First-principles data

| compound | system | functional | remark | core-level F 1s binding energy (from the vacuum level of the adsorbate-free surface, calibrated to one measured line) [eV] |
|---|---|---|---|---|
| fluorinated monoclinic HfO2(001), with 7.6 bridging F per nm² | F atom (in ClF2; bonded to Cl; F-Cl 1.71 Å) of reacted ClF3 (split into ClF2 (on O) and F (on Hf)), coverage 0.95 per nm² | r2SCAN ΔSCF on r2SCAN+rVV10 geometries | its lab check passed, but had no case like this; one of several forms of this termination; the surface is metastable, as it has a lower form; other products may be lower | 690.40 |